Simulation summary

Calculations on SiCl3N(CH3)2* → N(CH3)2* + SiCl3* on Si-terminated tetragonal MoSi2(112) with harmonic transition-state theory on rev-vdW-DF2 (remark: this method missed its lab check on barriers; a lower path, on which other bonds change too, may exist; only an estimate, as no saddle converged) yield a log10 of the forward rate constant in s⁻¹ (200 °C) of 2.9, a log10 of the forward rate constant in s⁻¹ (300 °C) of 4.8, a log10 of the forward rate constant in s⁻¹ (400 °C) of 6.1, a log10 of the backward rate constant in s⁻¹ (300 °C, per site at unit coverages) of -4.4 and a log10 of the reaction probability per collision from the gas (300 °C) of -5.8.
Calculations on Al(C2H5)I* → Al(C2H5)* + I* on Al/Sc-terminated Al3Sc(111) with harmonic transition-state theory on rev-vdW-DF2 (remark: this method missed its lab check on barriers) yield a log10 of the forward rate constant in s⁻¹ (200 °C) of 12.2, a log10 of the forward rate constant in s⁻¹ (300 °C) of 12.3, a log10 of the forward rate constant in s⁻¹ (400 °C) of 12.3 and a log10 of the backward rate constant in s⁻¹ (300 °C, per site at unit coverages) of 11.2.
Calculations on Mo(NH3)Cl2* → Mo(NH2)Cl2* + H* on the Mo/N-terminated β-Mo2N(001) surface with harmonic transition-state theory on optB88-vdW//rev-vdW-DF2 (remark: the same calculation in rev-vdW-DF2 missed its lab check on barriers; a much lower path may exist) yield a log10 of the forward rate constant in s⁻¹ (200 °C) of 0.2, a log10 of the forward rate constant in s⁻¹ (300 °C) of 2.4, a log10 of the forward rate constant in s⁻¹ (400 °C) of 3.9 and a log10 of the backward rate constant in s⁻¹ (300 °C, per site at unit coverages) of -1.8.
With harmonic transition-state theory on rev-vdW-DF2, we obtain for the dissociation of adsorbed SiF2CH3 into adsorbed SiFCH3 and F on Ir(111) (remark: this method missed its lab check on barriers) a log10 of the forward rate constant in s⁻¹ (200 °C) of -1.8, a log10 of the forward rate constant in s⁻¹ (300 °C) of 0.8, a log10 of the forward rate constant in s⁻¹ (400 °C) of 2.5 and a log10 of the backward rate constant in s⁻¹ (300 °C, per site at unit coverages) of 9.7.
With harmonic transition-state theory on optB88-vdW//rev-vdW-DF2, we obtain for cyclo[C(CH2CH3)CH2CH2CH2CH2](ads) → cyclo[C(CH2CH3)CH2CH2CH2CH](ads) + H(ads) over Si-terminated NiSi2 (111) (remark: the same calculation in rev-vdW-DF2 missed its lab check on barriers) a log10 of the forward rate constant in s⁻¹ (200 °C) of -0.5, a log10 of the forward rate constant in s⁻¹ (300 °C) of 1.9, a log10 of the forward rate constant in s⁻¹ (400 °C) of 3.7 and a log10 of the backward rate constant in s⁻¹ (300 °C, per site at unit coverages) of 4.1.
Calculations on the reaction AlH3(N(CH3)3)* → AlH2(N(CH3)3)* + H* on Al-terminated θ-CuAl2(001) precovered with 21.9 Cu per nm² (1.46 nm² cell) with harmonic transition-state theory on optB88-vdW//rev-vdW-DF2 (remark: the same calculation in rev-vdW-DF2 missed its lab check on clean surfaces' barriers; the surface itself rearranges; the layer rearranges into a lower form than its reference; an adsorbed state may be short-lived; it may split as it lands; the layer has a lower arrangement that the search missed; the barrier may be far too high, as the path may not begin at the reactant's lowest pose; counts from the reactant's rearranged layer; the top may be too high, as its layer is in a higher form than the reactant's; the layer is metastable; may be too fast, as any rise to the separated fragments isn't counted) yield a log10 of the forward rate constant in s⁻¹ (200 °C) of 5.3, a log10 of the forward rate constant in s⁻¹ (300 °C) of 6.7 and a log10 of the forward rate constant in s⁻¹ (400 °C) of 7.6.
With harmonic transition-state theory on rev-vdW-DF2, we obtain for the dissociation of adsorbed CH3CO into adsorbed CH3C and O on Mo(321) (remark: this method missed its lab check on barriers) a log10 of the forward rate constant in s⁻¹ (200 °C) of 10.6, a log10 of the forward rate constant in s⁻¹ (300 °C) of 11.0, a log10 of the forward rate constant in s⁻¹ (400 °C) of 11.3 and a log10 of the backward rate constant in s⁻¹ (300 °C, per site at unit coverages) of -2.3.
Calculations on the reaction C2H5* → C2H4* + H* on N/Ti-terminated TiN(100) with harmonic transition-state theory on r²SCAN+rVV10//rev-vdW-DF2 (remark: the same calculation in rev-vdW-DF2 missed its lab check on barriers) yield a log10 of the forward rate constant in s⁻¹ (200 °C) of 0.1, a log10 of the forward rate constant in s⁻¹ (300 °C) of 2.4, a log10 of the forward rate constant in s⁻¹ (400 °C) of 4.0 and a log10 of the backward rate constant in s⁻¹ (300 °C, per site at unit coverages) of 9.3.
Calculations on the surface reaction CH3CH2C(O)CHCHCHCH* + O* ⟶ CH3CHC(O)CHCHCHCH* + OH* on the Ni(111) slab with harmonic transition-state theory on optB88-vdW//rev-vdW-DF2 (remark: the same calculation in rev-vdW-DF2 missed its lab check on barriers; the barrier may be too low, as DFT didn't follow the whole path) yield a log10 of the forward rate constant in s⁻¹ (200 °C, per site at unit coverages) of 5.3, a log10 of the forward rate constant in s⁻¹ (300 °C, per site at unit coverages) of 6.6 and a log10 of the forward rate constant in s⁻¹ (400 °C, per site at unit coverages) of 7.5.
With harmonic transition-state theory on rev-vdW-DF2, we obtain for the reaction Me-amd* + O* → CH3NC(CH3)NCH2* + OH* on Ru(0001) (Me-amd: N,N'-dimethylacetamidinate) (remark: this method missed its lab check on barriers) a log10 of the forward rate constant in s⁻¹ (200 °C, per site at unit coverages) of 0.2, a log10 of the forward rate constant in s⁻¹ (300 °C, per site at unit coverages) of 2.5, a log10 of the forward rate constant in s⁻¹ (400 °C, per site at unit coverages) of 4.1 and a log10 of the backward rate constant in s⁻¹ (300 °C, per site at unit coverages) of 4.5.
Calculations on the reaction Ni(tmeda)Cl2* + Al* → Ni(tmeda)Cl* + AlCl* on Al/Ni-terminated NiAl(110) (tmeda: tetramethylethylenediamine) with harmonic transition-state theory on optB88-vdW//rev-vdW-DF2 (remark: the same calculation in rev-vdW-DF2 missed its lab check on barriers) yield a log10 of the forward rate constant in s⁻¹ (200 °C, per site at unit coverages) of 11.5, a log10 of the forward rate constant in s⁻¹ (300 °C, per site at unit coverages) of 11.7, a log10 of the forward rate constant in s⁻¹ (400 °C, per site at unit coverages) of 11.9 and a log10 of the backward rate constant in s⁻¹ (300 °C, per site at unit coverages) of -5.3.
With harmonic transition-state theory on RPBE//rev-vdW-DF2, we obtain for loss of one H atom from adsorbed SiH2N(CH3)2 to the surface, forming SiHN(CH3)2* and H*, on Si-terminated TaSi2(10-12) a log10 of the forward rate constant in s⁻¹ (200 °C) of 9.0, a log10 of the forward rate constant in s⁻¹ (300 °C) of 9.8, a log10 of the forward rate constant in s⁻¹ (400 °C) of 10.3 and a log10 of the backward rate constant in s⁻¹ (300 °C, per site at unit coverages) of 10.4.
Calculations on the reaction Rh(acac)2* + H* → Rh(acac)* + Hacac* on Si-terminated MnP-type RhSi(011) (axes b < a < c) (Hacac: acetylacetone (enol), acac: acetylacetonate) with harmonic transition-state theory on r²SCAN+rVV10//rev-vdW-DF2 (remark: the same calculation in rev-vdW-DF2 missed its lab check on barriers) yield a log10 of the forward rate constant in s⁻¹ (200 °C, per site at unit coverages) of -2.6, a log10 of the forward rate constant in s⁻¹ (300 °C, per site at unit coverages) of 0.1, a log10 of the forward rate constant in s⁻¹ (400 °C, per site at unit coverages) of 2.1 and a log10 of the backward rate constant in s⁻¹ (300 °C, per site at unit coverages) of 0.6.
Calculations on decomposition of adsorbed SiH3SiH2SiH2 to adsorbed SiH2SiH2 and adsorbed SiH3 on Co/Si-terminated CoSi(100) with harmonic transition-state theory on rev-vdW-DF2 (remark: this method missed its lab check on barriers; an adsorbate has partly split) yield a log10 of the forward rate constant in s⁻¹ (200 °C) of 8.5, a log10 of the forward rate constant in s⁻¹ (300 °C) of 9.3 and a log10 of the forward rate constant in s⁻¹ (400 °C) of 9.8.
With harmonic transition-state theory on r²SCAN+rVV10//rev-vdW-DF2, we obtain for decomposition of adsorbed CHCHCHCCH to adsorbed CHCHCH and adsorbed CHC on Hf/N-terminated HfN(100) (remark: the same calculation in rev-vdW-DF2 missed its lab check on barriers; the program warned about an electronic state) a log10 of the forward rate constant in s⁻¹ (200 °C) of 6.2, a log10 of the forward rate constant in s⁻¹ (300 °C) of 7.2, a log10 of the forward rate constant in s⁻¹ (400 °C) of 8.0 and a log10 of the backward rate constant in s⁻¹ (300 °C, per site at unit coverages) of 7.7.
Calculations on loss of one N atom from adsorbed CH2N to the surface, forming CH2* and N*, on Si-terminated CoSi2(111) with harmonic transition-state theory on RPBE//rev-vdW-DF2 yield a log10 of the forward rate constant in s⁻¹ (200 °C) of -8.0, a log10 of the forward rate constant in s⁻¹ (300 °C) of -4.4 and a log10 of the forward rate constant in s⁻¹ (400 °C) of -1.9.